Calculations on ZrTcO4 (P-421m) with r2SCAN yield a maximal altermagnetic spin-splitting energy of 0.43 eV, an average altermagnetic spin splitting of 0.100 eV and an altermagnetic (AM) stabilisation energy ΔE = min(E_non-AM) − min(EAM) of 0.8 meV per magnetic atom.
Calculations on ZnGe2(NH3)2(CH3)2SeS3 (P1) with derived from DFT (r²SCAN) yield a r²SCAN bandgap before the G₀W₀ correction of 2.43 eV.
With r²SCAN+rVV10, we obtain for CBi (P21/c) a net spin moment of 0.00 μB/atom.
Calculations on Ta3O4N (P21/m) with r2SCAN yield a density ρ of 11.55 g/cc, an energy relative to the most stable decomposition products of 73 meV atom⁻¹ and a cohesive energy Ec of 7.45 eV/atom.
Calculations on MnAlF7 (Pmmn) with r²SCAN+U (remark: the crystal is unstable) yield an energy required to liberate one F2 molecule of 1.72 eV per molecule.
With r2SCAN, we obtain for the (100) surface of Ti3NbFe8Sn4 (Pm-3m) an E_surf of 1.75 J m⁻².
Calculations on the (0001) surface of Ga2IrO6 (P312) with r2SCAN yield an electron work function of 7.52 eV.
Calculations on MgHg3O4 (P-1) with r²SCAN+rVV10 yield a formation energy from the elements of -1.04 eV/atom.
With the RPA on the bulk modulus (on r²SCAN's orbitals), we obtain for InOF (Fddd) a B0 (RPA) of 162 GPa.
Calculations on KLaAg6Sc3TaO12 (P312) with r2SCAN yield a density ρ of 5.98 g/cc, an energy relative to the most stable decomposition products of 67 meV atom⁻¹ and a cohesive energy Ec of 5.37 eV/atom.
With r2SCAN, we obtain for Cr2Mo2N3 (P-3m1) a density ρ of 7.84 g/cc, an energy relative to the most stable decomposition products of 34 meV atom⁻¹, a cohesive energy Ec of 5.27 eV/atom and a density of states at the Fermi level of 0.35 per eV per atom.
Calculations on Tl2HgCd3Te5 (Cm) with r²SCAN+rVV10, Reuss's bound at 300 K yield a r2SCAN-calculated K_Reuss at 300 K of 33.9 GPa.
Calculations on vanadium(IV) oxide (Pmn21) with r²SCAN+U yield a formation energy from the elements of -2.46 eV/atom. Experimentally, VO2 (P21/c) has a formation enthalpy of -715.94 kJ/mol, or -2.4734 eV/atom (298 K).
Calculations on post-aragonite calcium carbonate with HSE06 yield a calculated VBM–CBM gap of 6.32 eV.
Calculations on ZrN2O5 (P-1) with r²SCAN+rVV10 yield a density ρ of 3.13 g/cc, an energy relative to the most stable decomposition products of 70 meV atom⁻¹ and a cohesive energy Ec of 5.22 eV/atom.
With r2SCAN, we obtain for Rh(BF4)F2 (I4/mcm) a volume of 12.4 Å³/atom.
With r2SCAN, we obtain for SrYSnSb3 (P-3m1) a density ρ of 5.65 g/cc, an energy relative to the most stable decomposition products of 30 meV atom⁻¹, a cohesive energy Ec of 3.65 eV/atom and a density of states at the Fermi level of 0.21 per eV per atom.
With r²SCAN+rVV10, we obtain for Zr11P4S24 (C2/m) a modulus of rigidity (G) of 23 GPa and an E of 57 GPa.
With r2SCAN, we obtain for Nb2Mn3Ge (P63/mmc) a bulk modulus B of 128 GPa.
With r2SCAN, we obtain for Sc2B3N5 (P21) a formation energy from the elements of -1.65 eV/atom.
With r2SCAN, we obtain for ZnFe2S4 (I-4) a net spin moment of 0.00 μB/atom.
With r2SCAN, we obtain for SrHf2CoP4 (Cmcm) a formation energy from the elements of -1.09 eV/atom.
With r²SCAN+rVV10, we obtain for In3P2 (P3m1) a calculated VBM–CBM gap of 0.00 eV.
With r2SCAN, we obtain for Al6Ge (R-3m) a density ρ of 3.42 g/cc, an energy relative to the most stable decomposition products of 89 meV atom⁻¹, a cohesive energy Ec of 3.54 eV/atom and a density of states at the Fermi level of 0.38 per eV per atom.
Calculations on Y5Fe4CoB5 (P4/n) with r2SCAN yield a calculated VBM–CBM gap of 0.00 eV.
With r2SCAN, we obtain for Zn2Au2O3 (P-1) a density ρ of 10.20 g/cc, an energy relative to the most stable decomposition products of 38 meV atom⁻¹, a cohesive energy Ec of 3.56 eV/atom and a density of states at the Fermi level of 0.07 per eV per atom.
Calculations on CaNdNi6 (R3m) with r2SCAN yield an energy relative to the most stable decomposition products of 6 meV atom⁻¹ and a density of states at the Fermi level of 0.75 per eV per atom.
Calculations on TiGe2N4 (P-3m1) with r2SCAN yield a net spin moment of 0.00 μB/atom.
Calculations on the (110) surface of yttrium iron garnet (Ia-3d) with r²SCAN+U yield an E_surf of 1.86 J m⁻².
With r2SCAN, we obtain for HoFeC2 (Cc) (remark: 4f moments left out) a net spin moment of 0.00 μB/atom.
With r²SCAN+rVV10, we obtain for the (12-1) surface of AsS2 (P21) an E_surf of 0.24 J m⁻².
With r²SCAN+U, we obtain for SrLa2MnO6 (Cmcm) a volume of 14.8 Å³/atom.